Simulation summary

AM05 run on LaLuAl2O6 (space group R32) finished: calculated Eg = 4.89 eV